At the RPBE + dilute-defect thermodynamics level, Ir1 Si1 in Pnma (Si-rich by 0.2 at.%) (remark: the same calculation in r2SCAN missed its lab check on diffusion in compounds; the perfect crystal would probably distort at 0 K; a lower path may exist; the crystal distorts easily, so it may depend on the cell; may not be converged with the cell's size) shows an apparent activation energy of b-axis diffusion at 300 °C, Ir vacancy mechanism, formation plus migration of 2.83 eV, an E_a = E_f + E_m for diffusion along [010] mediated by Si antisite-vacancy pairs at 300 °C, effective value of 2.25 eV and a Q_2V,eff (∥ b, 300 °C), E_f,2V + E_m,2V of 4.24 eV.
At the r2SCAN+rVV10 level, the reaction MoO2Br2 → MoO2Br2* (in which the surface's Si-N bond parts) at a full inhibitor layer of acetic acid (bound by AcOH + NH2* → C2H3O2* + NH3; 4.3 per nm²), less one molecule per cell, on amorphous Si3N4 with surface densities of 4.3 NH2 and 4.3 NH per nm² (A = 1.16 nm² per cell) (remark: one patch of a glass that a learned potential made; the slab has a lower form) shows a Bader charge on the reacting Si atom in the transition state of 3.20 e, a Bader charge on the reacting N atom in the transition state of -1.72 e, a Bader charge on the reacting Mo atom in the transition state of 2.40 e and a Bader charge on the reacting O atom in the transition state of -1.17 e.
According to HSE06 on r2SCAN geometries, a Ga atom (neighbours O at 1.82, 1.83 and 1.85 Å; H at 1.61 Å; nearest metal Ga at 3.18 Å; 1.61 Å from the defect) at an O vacancy holding one H (charge 0; as H on metal; the missing O was bonded to 3 Ga; nearest metals Ga at 1.8 Å, In at 2.0 Å, Ga at 2.7 Å, Ga at 3.3 Å and Ga at 3.4 Å) in non-crystalline In-Ga oxide of metal composition In:Ga = 1:1 (remark: a learned potential made the glass; this form is never the stable one in HSE06) has a s-channel spin population in the atom's projector augmented-wave sphere of 0.002 electrons, a p contribution to the atom's net spin in its projector augmented-wave (PAW) sphere of 0.004 electrons and a d-orbital spin population in the atom's PAW sphere of 0.001 electrons.
According to PBE0-D3(BJ)//ωB97X-D3(BJ), the formation of the PH3⁺/Fe(CO)4⁻ ion pair in electron collisions with free Fe(CO)4(PH3) molecules (remark: not checked against measurements; the double hybrid and the other functionals disagree) has a thermodynamic threshold (T = 0 K) of 8.85 eV.
According to DFT-r2SCAN, an O atom (neighbours Zn at 1.87 Å (which has 4 O), In at 2.16 Å (6 O), In at 2.25 Å (5 O), In at 2.26 Å (5 O); 2.75 Å from the defect) at an O vacancy (charge +2; the missing O was bonded to 3 In and 1 Zn; nearest metals In at 2.2 Å, In at 2.2 Å, In at 2.4 Å, Zn at 2.9 Å and In at 3.6 Å) in amorphous In-Ga-Zn-O (In:Ga:Zn = 2:1:1) (remark: such values missed their lab check; a learned potential made the glass; includes a lasting rearrangement of the glass) has a ¹⁷O quadrupolar coupling constant C_Q of 0.41 MHz and a η_Q of 0.64.
At the r2SCAN+rVV10 level, AlN (wurtzite), Zn content 33.3% and Ta content 16.7% of cation sites (zero stress, one Al24Zn16Ta8N48 special quasirandom structure (SQS), single-domain) (remark: this method missed its lab check; linear only in small strains) shows a d33 of 16.5 pm/V, a d31 of -3.3 pm/V, a d15 of -2.4 pm/V and a piezoelectric strain coefficient d33,f of a laterally clamped film, along c of 13.21 pm/V.
According to r2SCAN+rVV10//rev-vdW-DF2, SiBr2Cl2 adsorbed on Si-terminated t-MoSi2(112) (remark: the same calculation in rev-vdW-DF2 missed its lab check on binding energies) has an adsorption free energy in the harmonic approximation at 200 °C and 10 Pa of 0.79 eV, an adsorption free energy in the harmonic approximation at 300 °C and 10 Pa of 1.05 eV and an adsorption free energy in the harmonic approximation at 400 °C and 10 Pa of 1.30 eV.
According to r2SCAN+rVV10, H2 adsorbed on amorphous Ta2O5 with 4.7 OH per nm², carrying the product of O-H* + Ru(dmbd)(CO)3 → O-Ru(CO)3(dmbd·H)* (1.27 nm² cell) (remark: one patch of a glass that a learned potential made; the precursor's own reaction is doubtful; the slab has a lower form) has a nearest-neighbor distance from the molecule's H to surface O of 2.56 Å and a q_Bader of the adsorbed molecule of 0.00 e.
At the HSE06 on r2SCAN+rVV10 geometries level, an m-ZrO2 (100) slab in vacuum (P21/c, 8 cation layers) (pristine surface) (remark: not checked against measurements) shows a surface energy γ (mean of both faces) of 1.6 J/m², an E − E(bulk monoclinic P21/c) of 351.1 meV per cation and an absolute vacuum-level difference between the two surfaces of 0.00 eV.
According to r2SCAN+rVV10, wurtzite GaN containing 6.25 at.% boron relative to total cations (fully relaxed, single Ga45B3N48 SQS) (remark: not checked against measurements) has a unit-cell dimension a of 3.137 Å and a cell length c of 5.114 Å.
At the DFT-r2SCAN level, Cu diffusing interstitially in C1 Mo1 in P-6m2 (remark: not checked against measurements) shows a migration energy in the (001) plane of 2.85 eV, an upper limit on the migration energy for diffusion in all three dimensions of 4.89 eV and a solution energy at the highest saddle point, relative to bulk Cu of 8.68 eV.
At the DFT-r2SCAN level, a vacancy on O's site in alpha-Ga2O3 in R-3c (charge +2) (remark: a lower structure may have been missed; this charge state may not be the stable one) shows a vacancy–Ga distance (2 nearest Ga atoms) of 2.21 Å and a distance of the 3rd through 4th nearest gallium atoms from the vacant lattice site of 2.24 Å.
At the transition-state theory on optB88-vdW//r2SCAN+rVV10 level, tetrakis(dimethylamido)hafnium adsorbed on a full inhibitor layer of pivalic acid (bound by tBuCOOH → C5H9O2* + ½ H2; 3.8 per nm²), less one molecule per cell, on clean Ru(0001) surface (A = 1.57 nm² per cell) (remark: not checked against measurements; with estimated vibrations) shows an Arrhenius E_a for molecular desorption at 250 °C of 1.16 eV, a log10(k_des/s⁻¹) for molecular desorption at 150 °C of 5.3, a log10(k_des/s⁻¹) for molecular desorption at 250 °C of 8.0 and a log10(k_des/s⁻¹) for molecular desorption at 350 °C of 9.7.
According to DFT-r2SCAN, an In atom (bonded to 6 O; to 5 O without the defect; 3.97 Å from the defect) at an O vacancy (charge +2; the missing O was bonded to 3 In; nearest metals In at 2.4 Å, In at 2.6 Å, In at 2.9 Å, Zn at 3.1 Å and In at 4.0 Å) in amorphous InGaZnO4 of low density (4.75 g/cm³) (remark: such values missed their lab check, which had only other elements; a learned potential made the glass) has a ¹¹⁵In nuclear quadrupole coupling constant (C_Q) of -185 MHz and a η_Q of 0.62.
At the RPBE level, an ordered alloy formed by replacing 1 out of every 8 Al atoms with Ca in Al1 N1 in P63mc (wurtzite structure, neutral Al7CaN8 cell of symmetry Cm, in tension along [0001], other stresses relaxed) (remark: not checked against measurements; the cell distorts with no load, and only one orientation of that was followed; earlier instabilities weren't tested; the crystal gives way abruptly) shows an ideal tensile strength (first maximum of the true stress) of 24.5 GPa and an engineering strain corresponding to the ideal tensile strength of 11.9 %.
According to scalar-relativistic r2SCAN, an isolated pair of neutral Y and Hg atoms (lowest electronic state found, head-on collision, by centre-of-mass energy) (remark: not checked against measurements) has a classical turning point at 1000 eV of 0.728 Å and a classical turning point at 3000 eV of 0.530 Å.